DFT results

| Compound | Method | Remark | Result |
|---|---|---|---|
| Cmc21 Si2N2O(100)/P63mc InN(10-10) heterojunction | r2SCAN+rVV10 with HSE06 band edges | - | valence band offset (Si2N2O relative to InN) -1.51 eV; conduction band offset (Si2N2O relative to InN) 4.46 eV |
| P-6m2 MoP(0001) on I4/mmm Bi2O2Se(112) | r2SCAN+rVV10 | this method failed a lab check: work of separation | interfacial work of separation 2.66 J/m^2 |